Calculated properties

Within r²SCAN+rVV10, the reaction [C6H5N]H* + ZnEt2 → [C6H5N]ZnEt* + C2H6 (ZnEt2 = diethylzinc) at a full inhibitor layer of aniline (bound by aniline + OH* → C6H6N* + H2O; 4.2 per nm²) on amorphous HfO₂ with 6.7×10¹⁴ OH/cm² (A = 1.19 nm² per cell) (remark: not checked against measurements; one patch of a glass that a learned potential made) is found to have a saddle-point energy relative to the isolated reactants of 1.05 eV, a surface reaction barrier starting from the adsorbed state of 1.68 eV, a ΔEr for forming the adsorbed products from the non-interacting reactants of -0.47 eV and a reaction energy including product desorption, relative to the separated reactants of -0.44 eV.
Within r²SCAN+rVV10, the reaction HfCl4 → HfCl3* + Cl* at a full inhibitor layer of pinacolborane (bound by HBpin → BC6H12O2* + ½ H2; 2.7 per nm²) on clean tungsten (110) surface (A = 1.48 nm² per cell) (remark: not checked against measurements; from a constrained structure, not a true saddle; the inhibitors move aside, over an unknown barrier; the top may be a constrained point on the way into the layer) is found to have a saddle-point energy relative to the isolated reactants of 0.38 eV and an ETS(inhibited) − ETS(uninhibited), each at its best site of 3.40 eV.